At the r²SCAN level, Cs$_{3}$K$_{2}$AgSb$_{2}$ (space group R$\bar{3}$m) (-3.6% biaxial strain parallel to (10$\bar{1}$0)) (remark: doubtful) shows a hole mass (harmonic mean over directions) of 1.169 m_e.
According to r²SCAN, Ba$_{4}$PI$_{5}$ (space group Immm) (remark: doubtful) has a hole mass (harmonic mean over directions) of 2.973 m_e.